Pt5Cd (Cmmm)
functional: PET-OMAD-S (machine-learned potential)
bulk modulus B: 226 GPa

cubic TaFe4Pd (F-43m, No. 216)
functional: PBEsol
bulk modulus B: 230 GPa

Cd4BeTe5 (Imm2)
functional: PET-MAD-S 1.6 (machine-learned potential)
bulk modulus B: 40 GPa

monoclinic Pb2CdSn3Se6 (C2/m, No. 12)
functional: PET-MAD-S 1.6 (machine-learned potential)
bulk modulus B: 39 GPa

tetragonal YPt3P (P4mm, No. 99)
functional: PET-OMat-S (machine-learned potential)
bulk modulus B: 159 GPa

monoclinic CuAgIn (Cc, No. 9)
functional: HSE06
bulk modulus B: 82 GPa

cubic Rb2CaZnF6 (Fm-3m, No. 225)
functional: PBEsol
bulk modulus B: 65 GPa

tetragonal YSc4 (I4/mmm, No. 139)
functional: MACE-MPA-0 (machine-learned potential)
bulk modulus B: 48 GPa

trigonal InAl3Sb2As2 (P3m1, No. 156)
functional: PBEsol
bulk modulus B: 56 GPa

rhombohedral Cd3InAlS6 (R3m, No. 160)
functional: PET-OMat-S+D3(BJ) (machine-learned potential)
bulk modulus B: 57 GPa

chalcopyrite CuInSe2 (I-42d)
functional: r2SCAN
bulk modulus B: 62 GPa
experimental value: bulk modulus 48 GPa (chalcopyrite)

cubic Ba2YAsO6 (Fm-3m, No. 225)
functional: PET-OMat-S (machine-learned potential)
bulk modulus B: 136 GPa

Au5Ni (P4/mmm)
functional: MACE-MPA-0 (machine-learned potential)
bulk modulus B: 139 GPa

rock-salt YAs (Fm-3m)
functional: PBEsol
bulk modulus B: 83 GPa

tetragonal AgGa3As2Te2 (P-4m2, No. 115)
functional: PET-MAD-S 1.6 (machine-learned potential)
bulk modulus B: 53 GPa

rhombohedral MnVF6 (R-3, No. 148)
functional: PBEsol
bulk modulus B: 21 GPa